First-principles data

Task: estimate the PET-OMat-S (machine-learned potential) result for NaLaAuBi (#216).
Answer: ΔE$_{f}$ -0.7 eV per atom

Q: What does vdW-DF2 give for Pb$_{3}$ZnSe$_{4}$ (#38)?
A: The ΔE$_{f}$ is -0.6 eV per atom.

Q: What does MACE-MPA-0 (machine-learned potential) give for Au$_{2}$In (#139)?
A: The ΔE$_{f}$ is -0.2 eV per atom.

Task: estimate the DFT-LDA result for AgInSeS (I212121) (remark: doubtful: it includes the strain energy of another functional's geometry).
Answer: ΔE$_{f}$ -0.4 eV per atom

Task: estimate the rSCAN result for Ti$_{3}$Rh (#225) (remark: not the ground state).
Answer: ΔE$_{f}$ -0.4 eV per atom

Q: What does HSE06 hybrid DFT give for InGa$_{2}$Al$_{2}$As$_{5}$ (#119)?
A: The ΔE$_{f}$ is -0.5 eV per atom.

Task: estimate the BEEF-vdW result for ZrZn$_{2}$Ga (#123) (remark: doubtful: it includes the strain energy of another functional's geometry).
Answer: ΔE$_{f}$ -0.4 eV per atom

Task: estimate the DFT (PBEsol) result for TiWMo2Si8 (P4/mmm).
Answer: ΔE$_{f}$ -0.5 eV per atom

Q: What does mBEEF give for OsPt$_{5}$ (#65)?
A: The ΔE$_{f}$ is 0.1 eV per atom.

Q: What does WC give for Y$_{2}$In$_{2}$AlN$_{5}$ (#166) (remark: doubtful: it includes the strain energy of another functional's geometry)?
A: The ΔE$_{f}$ is -1.1 eV per atom.

Q: What does r²SCAN+rVV10 give for VAl (#8) (remark: doubtful: it includes the strain energy of another functional's geometry)?
A: The ΔE$_{f}$ is -0.2 eV per atom.

Q: What does DFT-LDA give for Sn$_{3}$Ge$_{2}$Si$_{3}$ (#156)?
A: The ΔE$_{f}$ is 0.2 eV per atom.

Task: estimate the HSE06 hybrid DFT result for HgIn$_{2}$Se$_{4}$ (#111).
Answer: ΔE$_{f}$ -0.6 eV per atom

Task: estimate the r2SCAN meta-GGA result for Sr$_{2}$PtZn$_{3}$ (#166).
Answer: ΔE$_{f}$ -0.4 eV per atom

Q: What does SevenNet-0 (machine-learned potential) give for RbNaTe (#129) (remark: doubtful: it relaxed to a cell whose proportions differ from the given one's by over 8%)?
A: The ΔE$_{f}$ is -1.0 eV per atom.

Task: estimate the MACE-MPA-0 (machine-learned potential) result for La$_{4}$Ni$_{4}$As$_{2}$SbP (#44).
Answer: ΔE$_{f}$ -1.1 eV per atom

Q: What does PET-OMAD-S (machine-learned potential) give for Sc$_{2}$In$_{2}$AlN$_{5}$ (#166)?
A: The ΔE$_{f}$ is -1.0 eV per atom.

Task: estimate the rev-vdW-DF2 result for CuPt (#51) (remark: doubtful: it includes the strain energy of another functional's geometry).
Answer: ΔE$_{f}$ -0.1 eV per atom

Task: estimate the r²SCAN+D3(BJ) result for La$_{2}$In$_{2}$Se$_{5}$S (#8).
Answer: ΔE$_{f}$ -1.4 eV per atom

Q: What does AM05 give for CsKPdH$_{2}$ (#160)?
A: The ΔE$_{f}$ is -0.3 eV per atom.

Task: estimate the r²SCAN+D3(BJ)-ATM result for Mg$_{2}$CdZnSe$_{3}$S (#38) (remark: doubtful: it includes the strain energy of another functional's geometry).
Answer: ΔE$_{f}$ -1.2 eV per atom

Task: estimate the DFT (PBEsol) result for Sc$_{3}$Zn$_{2}$Sn (#123).
Answer: ΔE$_{f}$ -0.5 eV per atom

Q: What does PET-OMAD-S (machine-learned potential) give for W6PtAg (Pm-3)?
A: The ΔE$_{f}$ is 0.3 eV per atom.

Q: What does r²SCAN-L give for Zr$_{4}$CN$_{3}$ (#47)?
A: The ΔE$_{f}$ is -1.7 eV per atom.

Task: estimate the PET-OMat-S (machine-learned potential) result for BaSrZnN$_{2}$ (#107).
Answer: ΔE$_{f}$ -0.5 eV per atom

Q: What does HSE06 hybrid DFT give for Ga$_{4}$NP$_{2}$As (#25)?
A: The ΔE$_{f}$ is -0.4 eV per atom.

Q: What does r2SCAN meta-GGA give for AuInPd$_{2}$ (#123)?
A: The ΔE$_{f}$ is -0.4 eV per atom.

Q: What does r2SCAN meta-GGA give for MgCd$_{2}$S$_{2}$Se (#44)?
A: The ΔE$_{f}$ is -1.1 eV per atom.

Q: What does vdW-DF2 give for Ba$_{2}$HFCl$_{2}$ (#115)?
A: The ΔE$_{f}$ is -2.8 eV per atom.

Q: What does DFT-LDA give for Sn$_{3}$GeSi$_{2}$ (#44)?
A: The ΔE$_{f}$ is 0.1 eV per atom.

Task: estimate the PET-MAD-S 1.6 (machine-learned potential) result for Cd$_{5}$S$_{4}$Te (#160).
Answer: ΔE$_{f}$ -0.7 eV per atom

Task: estimate the mBEEF result for Ir$_{2}$B$_{3}$ (#194).
Answer: ΔE$_{f}$ -0.1 eV per atom